Calculated properties

We ran DFT-LDA on rhombohedral SnNi4 (R-3m, rhombohedral) and found that its density of electronic states g(E) within roughly 0.2 eV on either side of the Fermi level is 1.446 states/eV per atom, its degree of spin polarisation around E_F is -56.85 % and its max. atomic spin moment m_s is 0.604 μ_B.

We ran r²SCAN+SOC on tetragonal CuRuNb (I4mm, tetragonal) and found that its density of electronic states g(E) within roughly 0.2 eV on either side of the Fermi level is 0.621 states/eV per atom.

When tetragonal Ir4Cr (I4/m, tetragonal) (cell parameters taken from CrCo4) is calculated with rMS-RPBEl, the density of electronic states g(E) within roughly 0.2 eV on either side of the Fermi level is 0.612 states/eV per atom.

When monoclinic Ta4HfC3N (Cm, monoclinic) (uniaxial strain ∥ [100]: -0.5%) is calculated with TPSS, the density of electronic states g(E) within roughly 0.2 eV on either side of the Fermi level is 0.426 states/eV per atom.

We ran mTASK on tetragonal ZnCo6Ge (P4/mmm, tetragonal) (magnetic ordering: ferromagnetic) and found that its density of electronic states g(E) within roughly 0.2 eV on either side of the Fermi level is 0.673 states/eV per atom, its degree of spin polarisation around E_F is -63.41 % and its max. atomic spin moment m_s is 2.220 μ_B.

We ran AM05 on CoNiMn2 (P-6m2) (on the lattice of CoNiPt2) and found that its density of electronic states g(E) within roughly 0.2 eV on either side of the Fermi level is 1.216 states/eV per atom, its degree of spin polarisation around E_F is -61.41 % and its max. atomic spin moment m_s is 3.404 μ_B.

When rhombohedral V2Ti2C3N (R-3m, rhombohedral) is calculated with r²SCAN+SOC, the density of electronic states g(E) within roughly 0.2 eV on either side of the Fermi level is 0.443 states/eV per atom.

When rhombohedral Cr2NiScO6 (R3, rhombohedral) is calculated with GGA-PBEsol, the density of electronic states g(E) within roughly 0.2 eV on either side of the Fermi level is 0.505 states/eV per atom, the degree of spin polarisation around E_F is 99.96 % and the max. atomic spin moment m_s is 2.429 μ_B.

We ran WC on rhombohedral Zn2Pb3Te5 (R-3m, rhombohedral) and found that its density of electronic states g(E) within roughly 0.2 eV on either side of the Fermi level is 0.100 states/eV per atom.

When hexagonal PdCuMg4Ge2 (P-6m2, hexagonal) (uniaxial strain ∥ [1-100]: +2%) is calculated with r²SCAN, the density of electronic states g(E) within roughly 0.2 eV on either side of the Fermi level is 0.323 states/eV per atom, the E_strained − E_unstrained is 1.177 meV/atom and the axial stress under uniaxial loading (tensile positive) is 1.299 GPa.

When rhombohedral Al5NAs2Sb2 (R3m, rhombohedral) is calculated with HSE, the density of electronic states g(E) within roughly 0.2 eV on either side of the Fermi level is 0.066 states/eV per atom.

We ran r²SCAN on tetragonal AlRh2W (P4/mmm, tetragonal) (-2% equibiaxial strain in (100)) and found that its density of electronic states g(E) within roughly 0.2 eV on either side of the Fermi level is 0.265 states/eV per atom, its avg. Fermi velocity v_F is 6.862 10⁵ m/s, its E_strained − E_unstrained is 19.32 meV/atom and its average in-plane normal stress (+ tensile, − compressive) is -11.65 GPa.

When Ni5Co2Sn (I4/mmm) (at 10 GPa) is calculated with HSE, the density of electronic states g(E) within roughly 0.2 eV on either side of the Fermi level is 0.350 states/eV per atom, the degree of spin polarisation around E_F is -34.30 % and the max. atomic spin moment m_s is 2.224 μ_B.

We ran DFT-LDA on MnCo5Ga2 (I4/mmm) and found that its density of electronic states g(E) within roughly 0.2 eV on either side of the Fermi level is 0.980 states/eV per atom, its degree of spin polarisation around E_F is -43.37 % and its max. atomic spin moment m_s is 2.655 μ_B.

We ran optB88-vdW+SOC on tetragonal Ni2PtSc3 (P4/mmm, tetragonal) and found that its density of electronic states g(E) within roughly 0.2 eV on either side of the Fermi level is 0.630 states/eV per atom.

We ran AM05 on monoclinic Zn2Pd3AgCa4 (C2, monoclinic) and found that its density of electronic states g(E) within roughly 0.2 eV on either side of the Fermi level is 0.442 states/eV per atom.

We ran TASK on orthorhombic NiZrAs (Cmcm, orthorhombic) (-0.8% equibiaxial strain in (001)) and found that its density of electronic states g(E) within roughly 0.2 eV on either side of the Fermi level is 0.613 states/eV per atom.

We ran rMS-RPBEl on Sc5SiS4 (I4/m) and found that its density of electronic states g(E) within roughly 0.2 eV on either side of the Fermi level is 0.393 states/eV per atom.

When cubic PbCuAgY (F-43m, cubic) is calculated with GGA-PBEsol, the density of electronic states g(E) within roughly 0.2 eV on either side of the Fermi level is 0.335 states/eV per atom and the avg. Fermi velocity v_F is 8.482 10⁵ m/s.

We ran GGA-PBEsol on Y2GaAl4Si (Amm2) and found that its density of electronic states g(E) within roughly 0.2 eV on either side of the Fermi level is 0.231 states/eV per atom, its polycrystalline shear modulus in the Voigt-Reuss-Hill approximation is 39.83 GPa, its aggregate Young's modulus Y (VRH) is 102.6 GPa, its Voigt-Reuss-Hill Poisson ratio ν_VRH is 0.289, its longitudinal wave velocity of the polycrystalline aggregate is 5.586 km s⁻¹ and its transverse elastic wave velocity in the polycrystal is 3.045 km s⁻¹.

When InBi (P4/nmm) (-3.6% biaxial strain in the (100) plane, other dimensions held) is calculated with HSE (remark: doubtful), the density of electronic states g(E) within roughly 0.2 eV on either side of the Fermi level is 0.115 states/eV per atom.

We ran GGA-PBEsol on tetragonal Ni2HfSi2 (I4/mmm, tetragonal) (uniaxial strain ∥ [110]: +0.5%) and found that its density of electronic states g(E) within roughly 0.2 eV on either side of the Fermi level is 0.517 states/eV per atom, its E_strained − E_unstrained is 0.170 meV/atom and its axial stress under uniaxial loading (tensile positive) is 0.967 GPa.

We ran MS2 on monoclinic WCoPb2O6 (C2/m, monoclinic) and found that its density of electronic states g(E) within roughly 0.2 eV on either side of the Fermi level is 0.338 states/eV per atom, its degree of spin polarisation around E_F is -100 % and its max. atomic spin moment m_s is 2.689 μ_B.

We ran HSE on cubic MoNi (Pm-3m, cubic) and found that its density of electronic states g(E) within roughly 0.2 eV on either side of the Fermi level is 0.615 states/eV per atom and its avg. Fermi velocity v_F is 6.106 10⁵ m/s.

We ran r²SCAN on monoclinic Mo3Cr4 (C2/m, monoclinic) and found that its density of electronic states g(E) within roughly 0.2 eV on either side of the Fermi level is 0.686 states/eV per atom.

When CoAu2Ni2 (I4mm) (on the lattice of CoPd2Ni2) is calculated with GGA-PBEsol, the density of electronic states g(E) within roughly 0.2 eV on either side of the Fermi level is 0.958 states/eV per atom, the degree of spin polarisation around E_F is -57.21 % and the max. atomic spin moment m_s is 1.714 μ_B.

We ran MGGAC on orthorhombic Bi3InAg2 (Amm2, orthorhombic) and found that its density of electronic states g(E) within roughly 0.2 eV on either side of the Fermi level is 0.398 states/eV per atom.

When rhombohedral Sc2NO (R-3m, rhombohedral) is calculated with HSE, the density of electronic states g(E) within roughly 0.2 eV on either side of the Fermi level is 0.216 states/eV per atom and the avg. Fermi velocity v_F is 8.124 10⁵ m/s.

When Sc2CoRh3Sn2 (Fmmm) is calculated with r²SCAN, the density of electronic states g(E) within roughly 0.2 eV on either side of the Fermi level is 0.578 states/eV per atom.

When Zr4GaPbC2 (P-6m2) is calculated with SG4, the density of electronic states g(E) within roughly 0.2 eV on either side of the Fermi level is 0.288 states/eV per atom.

We ran r²SCAN on WCo3Si5 (I-4m2) and found that its density of electronic states g(E) within roughly 0.2 eV on either side of the Fermi level is 0.262 states/eV per atom.

We ran HLE17 on monoclinic NiHfSi3 (P2/m, monoclinic) (+1.6% equibiaxial strain in (100)) and found that its density of electronic states g(E) within roughly 0.2 eV on either side of the Fermi level is 0.214 states/eV per atom.